[HSE06] hafnium zirconate (space group Pc), complex formed by H at an interstitial site and a C atom occupying an O lattice site, O position, neighbour shell 2 Hf + 1 Zr averaging 2.11 Å, spin moment 1 μB at q = +2, 0 μB at q = +1, metastable at q = +1 (remark: it has rearranged away from the named sites; one charge is never the lowest (negative U); the host also self-traps holes; such barriers missed their lab check, and real ones can be far lower): height of the crossing point above the initial-state minimum in the configuration coordinate diagram, hole capture at q = +1 = 0.40 eV, Marcus barrier for valence-band hole capture by the +1 charge state = 0.37 eV
[r²SCAN] 4H-SiC (space group P63mc), Cl on C's site next to vanadium (V, which isn't a vacancy) on Si's site, on the quasi-cubic site of C and the quasi-cubic site of Si, net spin 2 μB at charge +2 and 3 μB at charge +1 (remark: the spin is unsure; from an extrapolated curve; such barriers missed their lab check, and real ones can be far lower): height of the crossing point above the initial-state minimum in the configuration coordinate diagram, hole capture at q = +1 = 0.55 eV
[HSE06] monoclinic HfO2 (space group P21/c), W on Hf's site next to interstitial H, net spin 1 μB at charge 0 and 2 μB at charge -1 (remark: such barriers missed their lab check, and real ones can be far lower): classical barrier for electron capture at charge state 0 (configuration-coordinate diagram) = 0.01 eV, activation barrier for capture of an electron at charge 0, Marcus model = 0.02 eV
[HISS] monoclinic gallia, complex formed by a missing O atom and a Zr atom occupying a Ga lattice site, CN(Ga site) = 6 O at 2.00 Å on average, CN(O site) = 3 Ga at 1.87 Å on average, total moment 1 μ_B in the +2 charge state and 0 μ_B in the +1 charge state, using the metastable structure of the +2 charge state (remark: one charge is never the lowest (negative U); the pair isn't bound at some charges; the host also self-traps holes; such barriers missed their lab check, and real ones can be far lower): height of the crossing point above the initial-state minimum in the configuration coordinate diagram, hole capture at q = +1 = 0.12 eV, Marcus barrier for valence-band hole capture by the +1 charge state = 0.07 eV
[r²SCAN] hexagonal germanium oxide, Mg atom occupying a Ge lattice site, spin-polarized, total moment 1 μB at charge state -1 and 0 μB at charge state -2 (remark: such barriers missed their lab check, and real ones can be far lower): classical barrier for electron capture at charge state -1 (configuration-coordinate diagram) = 0.27 eV, activation barrier for capture of an electron at charge -1, Marcus model = 0.53 eV, Marcus barrier for valence-band hole capture by the -2 charge state = 0.57 eV
[DD-r2SCAN] monoclinic zirconium oxide, Cu atom occupying a Zr lattice site, spin-polarized, total moment 1 μB at charge state 0 and 0 μB at charge state -1 (remark: the spin is unsure; a lower electronic state was found; the host also self-traps holes; from an extrapolated curve; such barriers missed their lab check, and real ones can be far lower): height of the crossing point above the initial-state minimum in the configuration coordinate diagram, hole capture at q = -1 = 0.01 eV
[DD-r2SCAN] alpha-quartz SiO2 (space group P3221), Hf on Si's site next to interstitial F, net spin 1 μB at charge 0 and 0 μB at charge -1, in a metastable form at charge 0 (remark: such barriers missed their lab check, and real ones can be far lower): classical barrier for electron capture at charge state 0 (configuration-coordinate diagram) = 2.33 eV, Marcus barrier for valence-band hole capture by the -1 charge state = 0.24 eV
[r²SCAN] α-aluminium oxide, N atom occupying an O lattice site, spin-polarized, total moment 1 μB at charge state +4 and 0 μB at charge state +3 (remark: it has rearranged away from the named sites; the same atoms are lower as another defect; an unsure charge correction; one charge would lose its carrier to a band; such barriers missed their lab check, and real ones can be far lower): height of the crossing point above the initial-state minimum in the configuration coordinate diagram, hole capture at q = +3 = 0.76 eV
[HSE06] α-gallium(III) nitride, complex formed by a missing Ga atom and an In atom occupying a Ga lattice site, spin-polarized, total moment 1 μB at charge state -2 and 0 μB at charge state -3 (remark: such barriers missed their lab check, and real ones can be far lower): classical barrier for electron capture at charge state -2 (configuration-coordinate diagram) = 0.05 eV, activation barrier for capture of an electron at charge -2, Marcus model = 0.07 eV, Marcus barrier for valence-band hole capture by the -3 charge state = 1.25 eV